DFT results

When the reaction Sb2(g) → Sb2* (adsorption of a growth species) on unpassivated clean InP(110) surface (1.47 nm² slab cell) is calculated with r²SCAN+rVV10 (remark: not checked against measurements), the adsorption energy E_ad (more negative means stronger binding) is -1.88 eV.
When atomic N on the Al/Ru-terminated RuAl(110) surface (1.3 N atoms/nm², most stable site) is calculated with BEEF-vdW on rescaled rev-vdW-DF2 geometries (remark: the same calculation in rev-vdW-DF2 missed its lab check on pure metals), the binding energy of N to the surface with respect to gaseous NH3 minus 3/2 H2 (negative when exothermic) is 0.13 eV.
When an adsorbed S atom on ZrSi2(021) with Si termination (cell axes with c < a < b, S density 1.6 nm⁻², most stable configuration) is calculated with r²SCAN+rVV10 on rescaled rev-vdW-DF2 geometries (remark: the same calculation in rev-vdW-DF2 missed its lab check on pure metals), the S adsorption energy E_ads referenced to gas-phase H2S minus H2 (negative values are exothermic) is -2.11 eV.
When a single H2O molecule on free-standing graphene with a 6-atom ring vacancy is calculated with RPBE-D3(0) on r²SCAN+rVV10 geometries (remark: r2SCAN+rVV10 missed its lab check on the few such cases measured; the molecule can also react with the sheet), the physisorption binding energy E_b (negative for a bound state) is -0.257 eV.
We ran HSE06-D3(BJ) on r²SCAN+rVV10 geometries on a lone O2 molecule on free-standing monolayer h-BN with a 13-atom three-ring hole centred on one B, each of its 9 rim atoms carrying one H (remark: r2SCAN+rVV10 missed its lab check on the few such cases measured) and found that its physisorption binding energy E_b (negative for a bound state) is -0.115 eV.
We ran RPBE on rescaled rev-vdW-DF2 geometries on atomic C on the Mo(111) surface (1.9 C atoms/nm², most stable site) (remark: the same calculation in rev-vdW-DF2 missed its lab check on pure metals) and found that its energy change for decomposition of gaseous CH4 into adsorbed C and 2 H2(g) (negative if energy is released) is 1.50 eV.
When the reaction GaH(g) → GaH* (adsorption of a growth species) on H-passivated InN(0001) (H-covered to 0.75 monolayer, 1.30 nm² periodic surface cell) is calculated with r²SCAN+rVV10 (remark: not checked against measurements), the adsorption energy E_ad (more negative means stronger binding) is -2.64 eV.
When atomic Si on the W(100) surface (1.2 Si atoms/nm², most stable site) is calculated with r²SCAN+rVV10 on rescaled rev-vdW-DF2 geometries (remark: the same calculation in rev-vdW-DF2 missed its lab check on pure metals), the ΔE_ads(Si) with respect to solid Si, exothermic negative is -2.34 eV.
When atomic F on the Mo/Si-terminated tetragonal MoSi2(110) surface (F areal density 1.9 nm⁻², minimum-energy site) is calculated with BEEF-vdW on rescaled rev-vdW-DF2 geometries (remark: the same calculation in rev-vdW-DF2 missed its lab check on pure metals), the F adsorption energy relative to gas-phase HF − ½ H2, negative when exothermic is -1.02 eV.
We ran rev-vdW-DF2 on atomic C on the N-terminated ε-TaN(10-11) surface (1.2 C atoms/nm², most stable site) (remark: this method missed its lab check on pure metals) and found that its energy change for decomposition of gaseous CH4 into adsorbed C and 2 H2(g) (negative if energy is released) is 1.78 eV.
When one Ne atom on free-standing graphene with a four-atom hole (one C and its three neighbours) is calculated with rev-vdW-DF2 on r²SCAN+rVV10 geometries (remark: r2SCAN+rVV10 missed its lab check on the few such cases measured), the physisorption binding energy E_b (negative for a bound state) is -0.036 eV.
We ran RPBE on rescaled rev-vdW-DF2 geometries on an adsorbed P atom on IrSi(011) with Si termination (axes b < a < c, 1.3 P atoms/nm², most stable site) (remark: the same calculation in rev-vdW-DF2 missed its lab check on pure metals) and found that its binding energy of P to the surface with respect to gaseous PH3 minus 3/2 H2 (negative when exothermic) is -0.47 eV.
When an adsorbed P atom on the Ti(0001) surface (P areal density 1.9 nm⁻², minimum-energy site) is calculated with RPBE on rescaled rev-vdW-DF2 geometries (remark: the same calculation in rev-vdW-DF2 missed its lab check on pure metals; magnetic, but relaxed without spin), the binding energy of P to the surface with respect to gaseous PH3 minus 3/2 H2 (negative when exothermic) is -1.93 eV.